First-principles data

According to HSE06 on r2SCAN geometries, an O atom (bonded to 3 Ga; 3.33 Å from the defect) at an O vacancy (charge +2; the missing O was bonded to 3 Ga; nearest metals Ga at 1.6 Å, Ga at 2.1 Å, Ga at 2.2 Å, Ga at 3.1 Å and Ga at 3.3 Å) in non-crystalline Ga2O3 (remark: such values missed their lab check; a learned potential made the glass; includes a lasting rearrangement of the glass) has a ¹⁷O quadrupolar coupling constant C_Q of 6.31 MHz.
According to r2SCAN+rVV10//rev-vdW-DF2, AlH3(N(CH3)3) adsorbed on Al/Cu-terminated θ-CuAl2(101) (remark: the same calculation in rev-vdW-DF2 missed its lab check on binding energies; a bond is so stretched that an adsorbate may be little more than its pieces) has a ΔG of adsorption at 200 °C and a pressure of 10 Pa, harmonic adsorbate model of -0.09 eV, a ΔG of adsorption at 300 °C and a pressure of 10 Pa, harmonic adsorbate model of 0.18 eV and a ΔG of adsorption at 400 °C and a pressure of 10 Pa, harmonic adsorbate model of 0.44 eV.
At the r2SCAN+rVV10 level, a loss peak (mostly the rock of CH3 bonded to N; the higher in wavenumber of 2 such) in the infrared difference spectrum (after less before, reacting groups only, field normal to the surface, 20 cm-1 line width) of the step O-Hf(C5H5)(NMe2)(OH)* + H2O → O-Hf(C5H5)(OH)2* + HNMe2 (earlier: HfCp(NMe2)3 binds at O-H and loses NMe2 as HNMe2, then H2O replaces the grafted group's NMe2 with OH, releasing HNMe2) on (101) surface of α-cristobalite SiO2 with 4.9 Q³ silanols/nm² (A_cell = 1.6 nm²) (remark: not checked against measurements; the product may have lower forms) shows an infrared (IR) absorption intensity lost per simulation cell, as for one line of the same height of 7.5 km/mol.
At the BEEF-vdW + harmonic transition-state theory on rescaled rev-vdW-DF2 geometries and vibrations level, outward diffusion of S at the Si-terminated PtSi(011) surface (axes b < a < c, 1.3 S atoms/nm², from its most stable site up to 2.37 Å deep to that on the surface) (remark: not checked against measurements; a host atom moved far off its site; metastable, as a structure with a displaced host atom lies lower; the saddle leads to a state with a displaced host atom) shows a base-10 logarithm of the rate constant in s⁻¹ at 200 °C of 12.5, a base-10 logarithm of the rate constant in s⁻¹ at 300 °C of 12.6 and a base-10 logarithm of the rate constant in s⁻¹ at 400 °C of 12.7.
At the RPBE level, fluorine diffusion along the [-111]-tilt Σ13 (431) symmetric grain boundary in bcc W (remark: the same calculation in r2SCAN missed its lab check) shows an E_seg relative to the most stable bulk W site (negative = bound) of -2.62 eV.
According to HISS, C at an interstitial site near the interface of nitrided SiO2 on 4H-SiC(11-20) (2.3 Å into the 4H-SiC from interface 2, bonded to 1 C + 1 N + 1 Si at charge +2, bonded to 4 Si at charge -1) (remark: one site in one model; shallow levels aren't counted; the defect moves or rebonds away from this site; its depth differs with its charge) has a most stable defect charge state at the valence-band edge of 4H-SiC of 1 e and a stable defect charge in the n-type limit (EF = E_CBM) of 4H-SiC of -1 e.
At the HSE06 on r2SCAN+rVV10 geometries level, wurtzite GaN with Gd on 33.3% of the cation sites ((0001) film at -2% biaxial strain, one quasi-random Ga32Gd16N48 cell, uniform polarization reversal through the layered hexagonal structure) (remark: 4f levels left out) shows a computed bandgap (at the transition state) of 2.12 eV.
According to r2SCAN, an In atom (bonded to 6 O; to 5 O without the defect; 2.69 Å from the defect) at interstitial H (charge -1; as a hydroxyl; nearest metals Zn at 2.5 Å, In at 2.5 Å, In at 2.7 Å, In at 2.8 Å and In at 3.0 Å) in amorphous InGaZnO_x (In/Ga/Zn molar ratio 4/1/1) (remark: such values missed their lab check, which had only other elements; a learned potential made the glass; metals trap two of the electrons, and in HSE06 such forms are almost never as stable as charge +1; includes a lasting rearrangement of the glass) has a C_Q (e²qQ/h) of ¹¹⁵In of -162 MHz and an asymmetry parameter η of the electric field gradient tensor of 0.74.
At the PBEsol on HSE06 geometries level, interstitial Ru in alpha-Al2O3 in R-3c (charge 0, spin 1, about S6 symmetry, nucleus: Al with 6 O at 1.84 to 2.13 Å and 1 Ru at 2.20 Å, 2.2 Å from the atom with the most spin, mean of 2 alike) (remark: the ground state is unsure; the isotropic part lacks core polarization) shows a ²⁷Al Fermi contact coupling A_iso of -22.3 MHz and a ²⁷Al anisotropic hyperfine constant b (A∥ = a + 2b) of 0.88 MHz.
At the RPBE level, B at the coincidence interface of Cu(111) with O-terminated α-quartz SiO2(0001) (one solute atom per 0.66 nm², matched at 4:1 surface cells, rotated by 0°, SiO2 strained by 2.8% and 2.8%) (remark: not checked against measurements; an idealized interface, with no sites tried inside the SiO2) shows a segregation energy from interstitial solution in bulk copper to the energetically most favourable site (negative if bound) of -2.94 eV.
According to r2SCAN+rVV10 on rescaled rev-vdW-DF2 geometries, B_i beneath the ferromagnetic Ni(100) surface (B areal density 1.8 nm⁻², energetically preferred site in the top 2.15 Å of the solid) (remark: the same calculation in rev-vdW-DF2 missed its lab check on pure metals; a host atom moved far off its site) has an absorption energy of B relative to BH3(g) − 3/2 H2(g) (negative = exothermic) of -1.39 eV and a relative energy vs. surface B of 0.35 eV.
According to r2SCAN, an O atom (bonded to 2 Ga and 1 Zn; 3.87 Å from the defect) at an O vacancy holding one H (charge -1; as H on metal; the missing O was bonded to 2 Ga and 2 Zn; nearest metals Ga at 1.1 Å, Ga at 1.7 Å, Zn at 2.3 Å, Zn at 2.4 Å and Zn at 3.5 Å) in amorphous ternary oxide containing gallium and zinc in a mole ratio of 1 to 1 (remark: such values missed their lab check; a learned potential made the glass; metals trap two of the electrons) has a ¹⁷O quadrupolar coupling constant C_Q of 5.24 MHz and an asymmetry parameter η of the electric field gradient tensor of 0.58.
At the r2SCAN+rVV10 level, B3-type GaN with cation-site occupancies of 16.7% Sr and 16.7% Ge (fully relaxed, single Ga32Sr8Ge8N48 SQS) (remark: not checked against measurements) shows an a-axis lattice constant of 4.648 Å.
According to G0W0@ωB97X-D3(BJ)//ωB97X-D3(BJ), gaseous GeMe2Cl2 (name: dichlorodimethylgermane) (remark: not checked against measurements) has an electron binding energy of occupied level 9, numbered downward from the highest with degenerate levels taken together of 23.0 eV, an electron binding energy of occupied level 10, numbered downward from the highest with degenerate levels taken together of 23.4 eV, an electron binding energy of occupied level 11, numbered downward from the highest with degenerate levels taken together of 24.5 eV and an electron binding energy of occupied level 12, numbered downward from the highest with degenerate levels taken together of 25.2 eV.
According to HSE06, H_i near the interfaces of the Hf0.5Zr0.5O2/SiO2/Si(001) stack (1.7 Å deep in amorphous SiO2, measured from interface 2, its first interface with Hf0.5Zr0.5O2, bonded to 1 O when charged +1, to 2 Hf when charged -1) (remark: one site in one model; one charge is only metastable; this method missed its lab check) has an E(+1/0) − EV, with EV of Si of 2.81 eV, an EC − Et (+1/0, Si) of -1.68 eV, a (+1/0) charge transition level above the VBM of amorphous SiO2 of 6.41 eV, a trap depth below the conduction band of amorphous SiO2, +1/0 transition of 1.06 eV, a (+1/0) charge transition level above the VBM of amorphous Hf0.5Zr0.5O2 of 5.91 eV and a trap depth below the conduction band of amorphous Hf0.5Zr0.5O2, +1/0 transition of -0.60 eV.
According to r2SCAN on HSE06 geometries, Fe on Si's site in 3C-SiC in F-43m (3C polytype, charge +1, spin 1/2, about D2d symmetry, nucleus: C with 4 Si at 1.88 to 1.89 Å, 3.62 Å from the atom with the most spin, mean of 4 alike) (remark: the ground state is unsure; may be spin-contaminated; in a test radical the isotropic part was over 25% off the all-electron value) has a carbon-13 contact hyperfine coupling of 2.03 MHz and a dipolar ¹³C hyperfine coupling constant T (A∥ = a_iso + 2T) of 0.86 MHz.
According to rev-vdW-DF2, the reaction SiH4* → SiH3* + H* on Co/Si-terminated CoSi(100) precovered with 4.3 PF3 per nm² (1.17 nm² cell) (remark: this method missed its lab check on clean surfaces' barriers) has a forward activation barrier from the adsorbed reactant of 0.12 eV, a reverse activation barrier from the separately adsorbed products of 0.23 eV and a saddle-point energy with respect to the gaseous reactant of -0.91 eV.
At the RPBE//rev-vdW-DF2 level, NiCp(NO) adsorbed on Al/Ni-terminated NiAl(110) precovered with 22.4 Ni per nm² (lateral cell area: 0.94 nm²) (remark: the same calculation in rev-vdW-DF2 missed its lab check on clean surfaces; the surface itself rearranges; the layer rearranges into a higher form than its reference, and a lower one may exist; an adsorbed state may be short-lived) shows an E_ads (negative if bound) of -2.75 eV.
According to HSE06, Sn-site Zn in rutile tin dioxide (charge +1, spin 3/2, about Cs symmetry, nucleus: O with 2 Sn at 2.18 to 2.19 Å and 1 Zn at 2.28 Å, 2.88 Å from the atom with the most spin) (remark: a lower, rearranged state exists) has a smallest-magnitude principal value of the ¹⁷O hyperfine tensor of 27.4 MHz, an oxygen-17 hyperfine interaction tensor eigenvalue with the middle absolute value of 27.5 MHz, a principal component of A(¹⁷O) with the largest absolute value of -104 MHz and a core contribution to the ¹⁷O Fermi contact term of 39.0 MHz.
At the HSE06 level, Co on Ti's site in rutile TiO2 in P42/mnm (charge 0, spin 1/2, about C1 symmetry, nucleus: Ti with 6 O at 1.88 to 2.01 Å, 3.5 Å from the atom with the most spin) (remark: hardly checked against measurements for such a metal; a lower, rearranged state exists) shows a ⁴⁷Ti isotropic hyperfine coupling constant of 0.89 MHz and an axial component of the ⁴⁷Ti hyperfine tensor, (A∥ − a_iso)/2 of 0.08 MHz.
At the r2SCAN level, a Ga atom (with a share of the trapped electrons; neighbours O at 1.87, 1.93 and 2.00 Å; nearest metal In at 2.74 Å; 2.22 Å from the defect) at an O vacancy holding one H (charge -1; as H on metal; the missing O was bonded to 1 In, 1 Ga and 2 Zn; nearest metals In at 2.0 Å, Zn at 2.0 Å, Zn at 2.1 Å, Ga at 2.2 Å and Zn at 3.4 Å) in amorphous InGaZnO_x (In/Ga/Zn molar ratio 1/1/2) (remark: a learned potential made the glass; metals trap two of the electrons, and in HSE06 such forms are almost never as stable as charge +1) shows a Δns in the atomic sphere relative to the same atom without the defect of 0.14.
At the rev-vdW-DF2 level, a 3-layer stack of WSi2N4 in AbBcBbA BaAcAaB AbBcBbA stacking (sites lettered from the bottom, anions in capitals) (remark: not checked against measurements; this method probably binds layers somewhat too strongly) shows a binding energy per pair of adjacent layers of 26.15 meV/Å^2.
At the HSE06-D3(BJ)//r2SCAN+rVV10 level, the etch step (*Si)2SiBr2 + H2O(g) → (*Si)SiBr2(OH) + *SiH (H2O breaking the Si-Si back bond; once the site has reacted with 1 Br2) on silicon (100) surface in the 2×1 reconstruction with one bromine atom at each end of every dimer (1.18 nm² slab model) (remark: r2SCAN+rVV10 missed its lab check on barriers; includes the strain of a crowded layer; one ligand starts as a bridge to another atom; other bonds change too) shows an activation energy from the adsorbed state of 0.61 eV, a transition-state energy relative to the separated reactants of 0.41 eV, a reverse barrier height of 1.67 eV and an overall reaction barrier, taken as the greatest climb from any state to one after it of 0.61 eV.
According to r2SCAN, a Zn atom (neighbours O at 1.97, 2.00 and 2.09 Å; H at 1.67 Å; nearest metal Zn at 2.88 Å; 1.67 Å from the defect) at an O vacancy with one H 2.2 Å away (charge -1; as H on metal; the missing O was bonded to 1 In and 3 Zn; the metals nearest to the vacant site are Zn at 1.6 Å, In at 1.9 Å, Zn at 2.1 Å, Zn at 2.2 Å and Zn at 3.2 Å) in amorphous ternary oxide containing indium and zinc in a mole ratio of 1 to 3 (remark: not checked against measurements; a learned potential made the glass; the structure isn't a minimum in HSE06; it may ionize in a larger cell; metals trap two of the electrons, and in HSE06 such forms are almost never as stable as charge +1; without the cell's charged background, about 0.2 eV higher per unit of positive charge; with the core hole its sign may differ) has an initial-state Zn 1s binding energy relative to the average for zinc in the defect-free film of 0.69 eV and a Zn 1s binding energy shift in the initial-state approximation, relative to the same atom without the defect of 0.39 eV.
At the PBEsol on HSE06 geometries level, the S-H pair (S_{As}–H_{i}) in zinc-blende gallium arsenide (charge +1, spin 1/2, about C3v symmetry, nucleus: Ga with 1 H at 1.76 Å and 3 As at 2.42 Å, 3.36 Å from the atom with the most spin) (remark: this charge is never the stable one; the isotropic part lacks core polarization) shows an isotropic hyperfine parameter a(⁶⁹Ga) of 406 MHz and an axial hyperfine coupling constant b of ⁶⁹Ga (with A∥ = a + 2b) of 78.3 MHz.
At the PBEsol level, the band of the antisymmetric deformation of CH3 bonded to Si (mixed with the antisymmetric deformation of CH3 bonded to N; 7 modes per cell) at the reacting site after the step SiMe3(NMe2) → SiMe3* + NMe2* on m-ZrO2(-111) surface without adsorbates (A_cell = 1.3 nm²) (remark: not checked against measurements; the product may have lower forms) shows an IR band intensity per simulation cell (electric field along the surface normal) of 7.1 km/mol.
According to LAK ΔSCF on r2SCAN geometries, an O atom (neighbours Ga at 1.81 Å (which has 4 O), Zn at 1.94 Å (3 O), In at 2.09 Å (5 O); 2.86 Å from the defect) at an O vacancy (charge 0; the missing O was bonded to 1 Ga and 3 Zn; nearest metals Zn at 1.6 Å, Ga at 1.7 Å, Zn at 2.3 Å, Zn at 2.5 Å and In at 3.2 Å) in amorphous InGaZnO_x (In/Ga/Zn molar ratio 3/2/1) (remark: not checked against measurements; a learned potential made the glass) has an O 1s chemical shift in binding energy, referenced to the average of all O sites in the defect-free film of 0.12 eV.
According to r2SCAN, near-interface H interstitial in the o-HfO2(100)/a-Al2O3 stack (6.3 Å into the orthorhombic HfO2 from interface 2, bonded to 1 O at charge +1, bonded to 2 Hf at charge -1, Fermi level at the VBM of orthorhombic HfO2, against H2 molecules) (remark: one site in one model; its depth differs with its charge; not checked against measurements) has a formation energy for a defect charge of +1 of -1.97 eV.
According to PBEsol, migration of palladium in the plane of the coincidence interface between Cu(111) and the Ti-terminated (111) face of TiN (4:3 supercell match, relative rotation 30°, with the strain (-2.4% and -2.4%) applied to TiN) (remark: the same calculation in r2SCAN missed its lab check; an idealized interface; may depend on the cell's width) has an energy of the Pd interstitial/interstitialcy relative to the lowest-energy Pd configuration there of 3.34 eV.
According to DD-r2SCAN, the Li-N pair (Li_{Zn}–N_{O}) in InGaZnO4 (IGZO) in P2/m, monoclinic (ordered-cation model, O site with local environment Ga×2, Zn×2, mean 2.03 Å, N↑ − N↓ equivalent to 1 μB at q = +1 and 0 μB at q = 0) (remark: one charge is never the lowest (negative U); such barriers missed their lab check, and real ones can be far lower) has a height of the crossing point above the initial-state minimum in the configuration coordinate diagram, electron capture at q = +1 of 0.01 eV, a Marcus barrier for electron capture in charge state +1 of 0.02 eV and a Marcus activation energy for hole capture by the defect in charge state 0 of 0.07 eV.
According to r2SCAN+rVV10 on r2SCAN geometries, an extra W atom in amorphous HfAl2O5 (mean over cells' lowest sites) (remark: not checked against measurements; a learned potential made the glass) has an ε(+5/+4) − Ev of 1.56 eV, an ε(+4/+3) − Ev of 2.56 eV, an ε(+3/+2) − Ev of 2.98 eV and an ε(+2/0) − Ev of 3.17 eV.
At the HSE06-D3(BJ) on r2SCAN+rVV10 geometries level, the AbC BcA stacking configuration of the parallel CdCl2-on-ZrSe2 bilayer (stacking order: bottom → top, anions: uppercase, in-plane lattices: strained to match) (remark: not checked against measurements) shows an out-of-plane potential difference (top minus bottom, in vacuum) of 19.4 mV.